{"formula": "NbMoReS₆", "case": "neutral sulfur monovacancy (V_S) (next to 2 Mo and 1 Nb) in a sheet, supercell size: 27 atoms", "xc": "DFT (PBE)", "ionization potential [eV]": 5.65}